First-principles data

CsRbSnSe$_{2}$S (#12) was studied in r²SCAN+rVV10, where its mean net atomic charge of Cs from Bader analysis equals 0.81 e, its mean net atomic charge of Rb from Bader analysis equals 0.82 e, its mean net atomic charge of Sn from Bader analysis equals 1.38 e, its mean net atomic charge of Se from Bader analysis equals -1.00 e and its mean net atomic charge of S from Bader analysis equals -1.02 e.

Rh$_{2}$ZrSb (#194) was studied in r²SCAN, where its Sb 5p orbital occupancy per atom equals 3.4 and its DOS-weighted average of E − E$_{F}$ over occupied Sb 5p states equals -4.23 eV.

Within r²SCAN shifted to the HSE06 gap, In$_{2}$AlCrSe$_{6}$ (#15) is found to have a calculated absorption onset relative to the band gap of 0.18 eV, an optical absorption edge at 10 μm⁻¹ (direct transitions only) of 1.99 eV, a direct contribution to the absorption coefficient at 589 nm of 11 per μm and a η$_{max}$ of an ideal 0.5 μm thick solar cell (direct transitions only) of 27.2 %.

Within r²SCAN+U, Ba$_{4}$Nb$_{3}$VO$_{12}$ (#229) is found to have an O 2p orbital occupancy per atom of 5.0 and a DOS-weighted average of E − E$_{F}$ over occupied O 2p states of -5.23 eV.

Fe$_{2}$Ni$_{5}$ (#15) was studied in r²SCAN, where its DOS at E$_{F}$ equals 0.88 per eV per atom.

Within r²SCAN, Rb$_{2}$W$_{2}$O$_{3}$(O$_{2}$)$_{4}$·3H$_{2}$O (#2) is found to have a hydrostatic pressure coefficient of the energy gap of -15.7 meV/GPa, a calculated volume deformation potential of the band gap a$_{V}$ of 0.38 eV, a calculated change in the smallest direct energy gap per unit volumetric strain of 0.42 eV and a K of 24.3 GPa.

AlAsS4 (P222) was studied in r²SCAN+rVV10, where its formation enthalpy equals -0.49 eV per atom.

Within r²SCAN, HoV$_{6}$Sn$_{6}$ (#191) is found to have a ρλ figure of merit along the worst transport axis of 54.9 ×10⁻¹⁶ Ω m².

Within r²SCAN+U, huntite-type neodymium iron borate is found to have an effective mass of electrons of 37.00 m_e.

Within r²SCAN+rVV10, CsNaSbCl$_{6}$ (#149) is found to have an effective mass of electrons of 46.00 m_e.

Ba$_{3}$Sr$_{4}$Ca (#71) was studied in r²SCAN, where its nearest-neighbour bond length d(Ba–Ca) equals 4.16 Å and its shortest Sr–Sr distance equals 4.20 Å.

NiPS (P21/c) was studied in r²SCAN, where its imaginary dielectric function ε$_{2}$ (interband only) at 0.5 eV equals 46, its imaginary dielectric function ε$_{2}$ (interband only) at 0.75 eV equals 23, its imaginary dielectric function ε$_{2}$ (interband only) at 1 eV equals 14, its imaginary dielectric function ε$_{2}$ (interband only) at 1.25 eV equals 11, its imaginary dielectric function ε$_{2}$ (interband only) at 1.5 eV equals 12 and its imaginary dielectric function ε$_{2}$ (interband only) at 2 eV equals 17.

Within r²SCAN, NdPtGe$_{2}$ (#71) is found to have a DOS at E$_{F}$ of 0.29 per eV per atom.

Sr2Ni3RhAs4 (P-4m2) was studied in r²SCAN, where its As 4p orbital occupancy per atom equals 3.9 and its DOS-weighted average of E − E$_{F}$ over occupied As 4p states equals -3.87 eV.

Tl$_{4}$GeSiSe$_{6}$ (#1) was studied in HSE, where its calculated bandgap equals 1.76 eV.

Within r²SCAN+U, Ca$_{3}$Co$_{2}$Si$_{4}$O$_{14}$ (#8) is found to have a C44 of 20.5 GPa, a C55 of 18.5 GPa, a C66 of 29.2 GPa, a C15 of -6.6 GPa, a C25 of -2.7 GPa and a C35 of 7.6 GPa.

Within r²SCAN, ZrRuRhZn (#47) is found to have an absolute value of the nuclear quadrupole coupling constant of zinc of 3.14 MHz and a frequency of the uppermost Zn NQR line of 0.860 MHz.

Within r²SCAN, calcium pyroniobate (#12) is found to have a C11 of 184 GPa, a C12 of 76.3 GPa, a C13 of 84.2 GPa, a C22 of 101 GPa, a C23 of 72.4 GPa and a C33 of 127 GPa.

Within r²SCAN, CuAu$_{9}$In$_{2}$ (#123) is found to have a σ$_{abs}$/V for a small spherical nanoparticle in water at λ = 400–700 nm of 25 μm²/μm³ and a σ$_{abs}$/V for a small spherical nanoparticle in water at λ = 700–1350 nm of 1.9 μm²/μm³.

Within r²SCAN shifted to the HSE06 gap, Sm3FeAlS7 (P63) (remark: 4f levels left out) is found to have a calculated absorption onset relative to the band gap of 0.39 eV, an optical absorption edge at 10 μm⁻¹ (direct transitions only) of 3.61 eV, a direct contribution to the absorption coefficient at 589 nm of 0.00 per μm and a η$_{max}$ of an ideal 0.5 μm thick solar cell (direct transitions only) of 3.2 %.

LiTl$_{3}$Cl$_{6}$ (#14) was studied in r²SCAN+rVV10 shifted to the HSE06 gap, where its long-wavelength limit of the optical refractive index n$_{∞}$ equals 2.03, its high-frequency dielectric constant equals 4.14, its refractive index at 589 nm equals 2.12, its zero-frequency electronic birefringence Δn(0) equals 0.008, its optical birefringence at 589 nm equals 0.010 and its optical absorption edge at 1 μm⁻¹ (direct transitions only) equals 2.87 eV.

Y$_{2}$FeIr$_{4}$Si$_{3}$ (#115) was studied in r²SCAN, where its magnetization M equals 0.00 μB per atom.

Within r²SCAN, HfMn$_{3}$ (#156) is found to have a volume scaling exponent of the magnetic moment of 1.26 and a K of 81.4 GPa.

Within r²SCAN, Rh$_{2}$PtInB (#123) is found to have a mean net atomic charge of Rh from Bader analysis of -0.25 e, a mean net atomic charge of Pt from Bader analysis of -0.58 e, a mean net atomic charge of In from Bader analysis of 0.94 e and a mean net atomic charge of B from Bader analysis of 0.13 e.

indium oxide hydroxide (#31) was studied in r²SCAN shifted to the HSE06 gap, where its optical absorption edge at 1 μm⁻¹ (direct transitions only) equals 3.65 eV, its calculated absorption onset relative to the band gap equals 0.12 eV, its optical absorption edge at 10 μm⁻¹ (direct transitions only) equals 4.84 eV, its direct contribution to the absorption coefficient at 589 nm equals 0.00 per μm and its η$_{max}$ of an ideal 0.5 μm thick solar cell (direct transitions only) equals 0.7 %.

Within HSE, C$_{10}$H$_{8}$Cl$_{2}$O$_{4}$ (#2) is found to have a calculated direct band gap of 4.38 eV and a calculated E$_{gap}$ with SO coupling of 4.35 eV.

Within r²SCAN, MgMnSe$_{2}$ (#166) is found to have a VB1–VB2 splitting in the spin channel of the VBM of 0.00 eV.

Within r²SCAN, Co$_{2}$NiRh$_{5}$ (#139) is found to have an imaginary dielectric function ε$_{2}$ (interband only) at 0.5 eV of 132, an imaginary dielectric function ε$_{2}$ (interband only) at 0.75 eV of 93, an imaginary dielectric function ε$_{2}$ (interband only) at 1 eV of 64, an imaginary dielectric function ε$_{2}$ (interband only) at 1.25 eV of 52, an imaginary dielectric function ε$_{2}$ (interband only) at 1.5 eV of 41 and an imaginary dielectric function ε$_{2}$ (interband only) at 2 eV of 31.

Within r²SCAN, La6CoIn2Ga (R-3) is found to have a Ga 4p partial density of states at the Fermi level per eV per Ga atom of 0.21.

BaCaFeF$_{7}$ (#14) was studied in r²SCAN+U, where its mean net atomic charge of Ba from Bader analysis equals 1.76 e, its mean net atomic charge of Ca from Bader analysis equals 1.69 e, its mean net atomic charge of Fe from Bader analysis equals 2.13 e and its mean net atomic charge of F from Bader analysis equals -0.80 e.

Within HSE, Pt2SbSe3 (P-3m1) is found to have a calculated bandgap of 0.00 eV.

Ba3GaN3 (P63/m) was studied in r²SCAN, where its ratio of bulk to shear moduli (K/G) equals 2.01, its longitudinal wave speed c$_{L}$ equals 3.70 km s⁻¹, its transverse wave speed c$_{T}$ equals 2.02 km s⁻¹, its average speed of sound equals 2.26 km s⁻¹, its Θ$_{D}$ equals 237 K and its minimum lattice thermal conductivity equals 0.53 W m-1 K-1.